Simulation summary

Mg3ZnGa2Al3 (P-62m) by GGA-PBEsol → density of states within about 0.2 eV of the Fermi level 0.321 states/eV per atom
K$_{6}$Hg$_{3}$O (potassium mercury oxide) (C2/m, monoclinic) by DFT-LDA → density of states within about 0.2 eV of the Fermi level 0.530 states/eV per atom
MgHf$_{2}$Au$_{3}$ intermetallic (P4/mmm, tetragonal) by r2SCAN meta-GGA → density of states within about 0.2 eV of the Fermi level 0.738 states/eV per atom
PtGeSi (P-62m) by optB88-vdW → density of states within about 0.2 eV of the Fermi level 0.368 states/eV per atom
TaTiW intermetallic (Imma, orthorhombic) by HSE06 hybrid DFT → density of states within about 0.2 eV of the Fermi level 0.779 states/eV per atom
Ta4Ti3 (P6/mmm), on the lattice of Ta4V3 by DFT-LDA → density of states within about 0.2 eV of the Fermi level 1.087 states/eV per atom
europium dicarbide (I4/mmm, tetragonal), +3% biaxial strain in the (001) plane by r2SCAN meta-GGA (remark: doubtful: the average over energy may be far from the value at the Fermi level itself, and can even change the other way) → density of states within about 0.2 eV of the Fermi level 1.693 states/eV per atom, mean Fermi velocity 0.670 10⁵ m/s, spin polarisation near the Fermi level 94.34 %
VRh$_{2}$Ir intermetallic (P4/mmm, tetragonal) by PBEsol+SOC → density of states within about 0.2 eV of the Fermi level 0.572 states/eV per atom, mean Fermi velocity 4.703 10⁵ m/s
ScRuNiIn (F-43m) by HSE06 hybrid DFT → density of states within about 0.2 eV of the Fermi level 0.239 states/eV per atom, mean Fermi velocity 4.505 10⁵ m/s, shear modulus (Hill average) 75.40 GPa, Young's modulus (Hill average) 194.1 GPa, elastic constant C11 229.9 GPa, elastic constant C12 112.5 GPa
Mg$_{2}$YSi$_{2}$ (magnesium yttrium silicide) (P4/mmm, tetragonal), -1.6% biaxial strain in the (001) plane by WC → density of states within about 0.2 eV of the Fermi level 0.383 states/eV per atom, energy relative to the unstrained cell 5.334 meV/atom, mean in-plane stress, positive in tension -2.522 GPa
BeCu$_{2}$ intermetallic (I4/mmm, tetragonal) by LAK → density of states within about 0.2 eV of the Fermi level 0.258 states/eV per atom
CaGeIr$_{2}$Si (I4mm, tetragonal), +1% biaxial strain in the (100) plane by HSE06 hybrid DFT → density of states within about 0.2 eV of the Fermi level 0.209 states/eV per atom, energy relative to the unstrained cell 2.842 meV/atom, mean in-plane stress, positive in tension 2.619 GPa
ordered Zr$_{0.5}$Ti$_{0.5}$Te$_{2}$ (C2/m, monoclinic), at 3 GPa by HSE06+D3(BJ) → density of states within about 0.2 eV of the Fermi level 0.230 states/eV per atom
EuAgBi intermetallic (P6$_{3}$mc, hexagonal) by r2SCAN meta-GGA → density of states within about 0.2 eV of the Fermi level 0.228 states/eV per atom, spin polarisation near the Fermi level 98.51 %, largest spin moment on one atom 6.951 μB
TiVWSi6 (Fmm2) by r2SCAN-L → density of states within about 0.2 eV of the Fermi level 0.298 states/eV per atom
Cu$_{2}$In intermetallic (Cmcm, orthorhombic) by PBEsol+D3(BJ) → density of states within about 0.2 eV of the Fermi level 0.273 states/eV per atom
PdPtGe (F-43m) by DFT-LDA → density of states within about 0.2 eV of the Fermi level 0.492 states/eV per atom, mean Fermi velocity 5.946 10⁵ m/s
BaAuCdGe2 (I-4m2) by r2SCAN meta-GGA → density of states within about 0.2 eV of the Fermi level 0.259 states/eV per atom, Drude plasma energy (mean over directions) 4.529 eV, Drude plasma energy (in the basal plane) 4.529 eV, Drude plasma energy (along c) 4.528 eV, resistivity times mean free path, ρλ (mean over directions) 20.17 10⁻¹⁶ Ω m², resistivity times mean free path, ρλ (in the basal plane) 20.12 10⁻¹⁶ Ω m²
YHfAu$_{4}$ intermetallic (P4/mmm, tetragonal) by GGA-PBEsol → density of states within about 0.2 eV of the Fermi level 0.308 states/eV per atom, Drude plasma energy (mean over directions) 3.832 eV, Drude plasma energy (in the basal plane) 4.396 eV, Drude plasma energy (along c) 2.323 eV, resistivity times mean free path, ρλ (mean over directions) 21.63 10⁻¹⁶ Ω m², resistivity times mean free path, ρλ (in the basal plane) 16.41 10⁻¹⁶ Ω m²
NbZrW intermetallic (Imma, orthorhombic), on the lattice of NbVW by r2SCAN+SOC → density of states within about 0.2 eV of the Fermi level 0.724 states/eV per atom
Hf$_{3}$VN$_{4}$ (hafnium vanadium nitride) (P-6m2, hexagonal), on the lattice of Hf3NbN4 by LDA (VWN) → density of states within about 0.2 eV of the Fermi level 0.537 states/eV per atom
ordered Ta$_{0.5}$Nb$_{0.5}$Mo$_{2}$ (P-3m1, trigonal) by r2SCAN meta-GGA → density of states within about 0.2 eV of the Fermi level 0.482 states/eV per atom, Drude plasma energy (mean over directions) 7.558 eV, Drude plasma energy (in the basal plane) 7.554 eV, Drude plasma energy (along c) 7.567 eV, resistivity times mean free path, ρλ (mean over directions) 7.591 10⁻¹⁶ Ω m², resistivity times mean free path, ρλ (in the basal plane) 7.726 10⁻¹⁶ Ω m²
W$_{2}$IrRu intermetallic (I4/mmm, tetragonal) by vdW-DF-cx → density of states within about 0.2 eV of the Fermi level 0.767 states/eV per atom, mean Fermi velocity 6.054 10⁵ m/s
LaMo2Si2C (P4/mmm) by vdW-DF3-opt2 → density of states within about 0.2 eV of the Fermi level 0.497 states/eV per atom